Computed values

crystal, symmetry, system, method, remark, result
Rh(hfac)(CO)2 adsorbed on Rh(111) precovered with 15.9 Zn per nm², -, "1.57 nm² cell, hfac: hexafluoroacetylacetonate", rev-vdW-DF2, -, total net Bader charge summed over the adsorbate atoms -1.22 e; adsorption-induced work function shift Δφ 0.32 eV; highest unscaled harmonic adsorbate frequency ω_max 3105 cm⁻¹
CH2CHCH2 adsorbed on Si-terminated IrSi(011) (axes b < a < c) precovered with 15.3 Si per nm², -, 1.57 nm² cell, RPBE//rev-vdW-DF2, the same calculation in rev-vdW-DF2 missed its lab check on clean surfaces; the surface itself rearranges; an adsorbed state may be short-lived; the layer is metastable, "E_f (vs. CH4(g), H2(g)) 2.83 eV; ΔΔE_ads vs. clean surface (positive = weaker binding) -0.09 eV"
aqueous-phase reaction of OH⁻ with SiH(SiH3)2-SiH3 (Si cluster model) that breaks the Si-Si bond, -, "1 further explicit water, etchant at 1 mol/L, associative path", PBE0-D3(BJ)/SMD//B3LYP-D4, "this method missed its lab check; with so few waters the separated reactants lie too high, so the etchant seems too reactive", Gibbs free energy of the product complex relative to the separated reactants at 25 °C -49.5 kJ mol⁻¹
tetragonal Os-Al compound Os2Al3, I4/mmm, "freestanding (001) thin film (t = 2.83 nm), 20 atomic planes, Al termination top and bottom, bulk-truncated d_12(Al–Os) = 1.26 Å, 300 K, I ∥ [010]", PBEsol + non-self-consistent spin-orbit coupling on rescaled r2SCAN geometries, not checked against measurements, "G_ball/W 19.9 G₀/nm; ballistic conductance normalised to cross-sectional area 0.545 ×10¹⁵ S/m²; ballistic conductance per unit area normalised by its bulk value 0.964; bulk-normalized conductivity (CRTA, same τ as bulk) 1.09"
tetragonal STO, -, "Ir on the Ti site (Ir_Ti), charge +2, spin 3/2, about C1 symmetry, nucleus: O with 1 Ir at 1.92 Å, 1 Ti at 2.06 Å and 2 Sr at 2.69 to 2.72 Å, 1.92 Å from the atom with the most spin", PBEsol on HSE06 geometries, some of the distortion may be the host's own, isotropic ¹⁷O hyperfine constant A_iso -1.31 MHz; anisotropic part b of the ¹⁷O hyperfine interaction (A∥ = a_iso + 2b) 4.67 MHz; ¹⁷O C_Q -4.61 MHz; Voronoi atomic spin population ρ 0.189 electrons
polar Pca2₁ phase of HfO2 with 12.5 cat.% Ti, -, "(111)-oriented film at -2% epitaxial strain, biaxial, one Hf28Ti4O64 special quasirandom structure, uniform switching through the Pbcm phase, oxygen ions passing through the cation planes", DFT (LDA), the same calculation in r2SCAN+rVV10 missed its lab check; real films switch at far lower fields, "ideal coercive field from the steepest point of the switching energy profile, forward 15.5 MV/cm; homogeneous-switching coercive field from the path's steepest slope, backward 15.0 MV/cm"
aqueous cleavage of the Si-Si bond of SiH(OH)-SiH2 in the ring SiH(OH)(SiH2)5 (a cluster model of amorphous silicon) by water, -, "+3 explicit H2O, pure H2O, direct, no adduct", PBE0-D3(BJ)/SMD//B3LYP-D4, this method missed its lab check, "G_rel of the reactant complex (RC) at 25 °C, with the infinitely separated reactants set to zero 5.5 kJ mol⁻¹; G_rel of TS1 (Si-O formation, Si-Si scission, H transfer, T = 25 °C, isolated reactants as zero) 90.3 kJ mol⁻¹; Gibbs free energy change from the separated reactants to the bond-cleaved intermediate bearing a new group on the central atom at 25 °C 75.1 kJ mol⁻¹; TS2 free energy vs. free reactants (2 H transfers, 25 °C) 73.0 kJ mol⁻¹; Gibbs free energy of the product complex relative to the separated reactants at 25 °C -56.4 kJ mol⁻¹"
silicon vacancy close to the Si(111)/Si3N4 interface, -, "3.7 Å from interface 1 into the Si, bonded to 4 Si atoms", TASK, one site in one model; one charge is only metastable; the defect moves or rebonds away from this site; the same calculation in HSE06 missed its lab check, "ε(+2/+1) − E_VBM, Si -0.41 eV; ε(+2/0) − E_VBM, Si -0.78 eV; ε(+1/0) − E_VBM, Si -1.16 eV; ε(-1/-2) − E_VBM, Si 1.33 eV"
amorphous phase of In-Ga-Zn-O with 2:3:1 cation stoichiometry, -, "O atom (bonded to 3 In; 2.86 Å from the defect) at an O vacancy (charge 0; the missing O was bonded to 1 In and 2 Ga; nearest metals In at 1.6 Å, Ga at 1.8 Å, Ga at 2.1 Å, In at 2.9 Å and In at 3.6 Å)", DFT (r2SCAN), not checked against measurements; a learned potential made the glass; with the core hole its sign may differ, "O 1s binding energy shift in the initial-state approximation, relative to the O mean in the pristine film -0.63 eV; ΔE_B(O 1s, initial state) with respect to the same site in the defect-free cell -0.29 eV"
a-GaZnO (Ga:Zn = 2:1), -, "Ga atom (bonded to 4 O; 3.63 Å from the defect) at an O vacancy (charge +2; the missing O was bonded to 2 Ga and 2 Zn; nearest metals Ga at 2.1 Å, Ga at 2.3 Å, Zn at 2.4 Å, Zn at 2.7 Å and Ga at 3.6 Å)", HSE06 on r2SCAN geometries, such values missed their lab check; a learned potential made the glass, quadrupole interaction constant C_Q of the ⁷¹Ga nucleus 21.8 MHz
LiF surface with (100) orientation, -, "ligand transfer F* + AlCl(CH3)2 → Cl* + AlF(CH3)2, which hands Cl to a top Li atom (originally bonded to 5 F), 1.18 nm^2 surface supercell", r2SCAN+rVV10, this method missed its lab check on barriers; no saddle was found, activation energy from the adsorbed state 1.52 eV
wurtzite aluminum nitride, P63mc, "defect pair of Mg on the Al site and a H interstitial defect (Mg_Al–H_i), spin-polarized, total moment 0 μB at charge state 0 and 1 μB at charge state -1, not the lowest-energy structure but a metastable one at charge state -1", DD-r2SCAN, "one charge is never the lowest (negative U); one vibration describes it poorly; from an extrapolated curve; such barriers missed their lab check, and real ones can be far lower", electron capture barrier from Marcus theory (initial charge state 0) 0.32 eV
the gas-phase dissociative electron attachment e⁻ + Co(acac)(CO) → Co(CO) + acac⁻, -, acac: acetylacetonato, r2SCAN-D4//ωB97X-D3(BJ), not checked against measurements, thermodynamic threshold (T = 0 K) 1.89 eV
monoclinic (P21/c) HfO2 with Al on 9.38% of the cation sites and V on 9.38% of the cation sites, -, "stress-free, one quasi-random Hf26Al3V3O64 cell", hybrid DFT (HSE06), not checked against measurements, calculated bandgap (counting any defect levels) 3.6 eV
monoclinic hafnia, P21/c, "defect pair of Zr on the Hf site and a Cu interstitial defect (Zr_Hf–Cu_i), charge +1, atom: O with 1 Cu at 1.97 Å, 2 Hf at 2.14 to 2.16 Å and 1 Zr at 2.15 Å, 2.0 Å from the defect", r2SCAN ΔSCF, such values missed their lab check, "O 1s core-level shift relative to the same site in the perfect crystal 0.59 eV; O 1s BE shift referenced to the mean over O sites in the pristine host 0.34 eV; initial-state term of ΔE_B(O 1s) (defective minus perfect crystal, same site) 0.78 eV; screening contribution to the O 1s binding-energy shift with respect to the corresponding site in the pristine crystal -0.19 eV"
InAlP2 (P-4m2) with 1.56% Ge substitution for P (3.4×10²⁰ cm⁻³), -, "ordered alloy, periodic dopants in charge state q = 0, undoped lattice parameters from r2SCAN, w/o SOC", DFT (r2SCAN), not checked against measurements; other states lie between the host-like edges, "calculated E_g between filled and empty bands (doped supercell, sampled k-points) 0.177 eV"
Ge(111):Cl (1 Cl on each outermost Ge), -, "recoil ejection of GeCl from the surface, GeCl recoiling as a unit along the outward normal, bound to the surface by 3 Ge–Ge bonds, its Ge initially 2.16 Å below the uppermost atom, 1.25 nm² supercell at 0 K", DFT (r2SCAN), Bader's method divides the host's own bonds unreliably, initial Bader charge of the Ge recoil atom 0.49 e; average net atomic charge (Bader) per Ge atom bonded to it before the recoil is applied 0.00 e
reaction SiH3N(CH3)2* → N(CH3)2* + SiH3* on Co/Si-terminated CoSi(100) precovered with 3.2 Me-amd per nm², -, "1.56 nm² cell, Me-amd: N,N'-dimethylacetamidinate", optB88-vdW//rev-vdW-DF2, "the same calculation in rev-vdW-DF2 missed its lab check on clean surfaces' barriers; the layer has a lower arrangement that the search missed; only an estimate, as no saddle converged; the clean surface's cell may differ in width", "ΔE_a,app (covered − clean), with gas-phase reference states 2.23 eV"
HfO2/SiO2 on Si0.75Ge0.25(001) pseudomorphically strained to Si, -, "Si atom (bonded to 2 H at 1.48 to 1.49 Å, 1 O at 1.64 Å and 1 Ge at 2.39 Å; bonded to the added H; 0.1 Å into the amorphous SiO2 from the Si0.75Ge0.25/SiO2 interface at the channel's lower face) at interstitial H (charge +1; 1.4 Å into the amorphous SiO2 from the Si0.75Ge0.25/SiO2 interface at the channel's lower face) in a stack", hybrid DFT (HSE06), one small model of the interface; the alloy is an ordered stand-in; not converged with the cell's size, ground-state IAO charge of Si 0.79 e
"one Cr atom on free-standing monolayer 1H-MoS2 with one S vacancy in the upper face, at 2% biaxial tension", -, -, RPBE on r2SCAN+rVV10 geometries, the same calculation in r2SCAN+rVV10 missed its lab check; the top is a crossing of two electronic states, "energy at the penetration transition state, referenced to the free atom 0.83 eV; relative energy of the pass-through transition state (zero: adatom on pristine sheet) 1.68 eV"
a shorted capacitor of polar (Pca21) Hf0.5Zr0.5O2 (001) between RuAl(110) electrodes, -, "8 cation planes thick, ordered alloy, CsCl-type RuAl strained to fit the film, abrupt single-domain model, polarization counted from cubic fluorite, with 1/2 N added for each outermost cation at its top interface, polarized toward the top interface", PBEsol with a finer k-mesh on r2SCAN+rVV10 geometries, the same calculation in HSE06 missed its lab check, electron Schottky barrier height with polarization pointing away from the interface 1.37 eV; electron SBH at the interface on the head side of the polarization vector 1.19 eV; Schottky barrier for holes Φ_Bp (P away from the contact) 2.68 eV; hole barrier Φ_h at the interface with positive bound polarization charge 2.86 eV
Mo(C6H6)(CO)3* → Mo(C6H6)(CO)2* + CO* on C6H6/Mo(110) (C6H6 precoverage = 1.7 nm⁻²), -, cell cross-section 1.75 nm^2, RPBE//rev-vdW-DF2, "the barrier may be too high, as the path starts above the reactants' lowest state", "E_TS − E_IS, with the adsorbed reactant as initial state 0.78 eV; E_TS relative to the gas-phase reactant -1.56 eV"
rhombohedral LAO, -, "defect pair of F on the O site and a vacant La site (F_O–Va_La), charge -2, atom: F with 2 Al at 1.98 Å and 3 La at 2.70 to 2.93 Å, part of the defect", HSE06 ΔSCF on r2SCAN geometries, "such values missed their lab check, which had only other elements", F 1s BE shift referenced to the fluorine-on-oxygen defect with charge +1 -0.78 eV
hexagonal molybdenum monocarbide, P-6m2, "vacancy-assisted Sn migration, substituting for C, as a complex with a vacant C site", optB86b-vdW on r2SCAN geometries, the same calculation in r2SCAN missed its lab check; an upper bound, E_a for diffusion at constant c_v 2.45 eV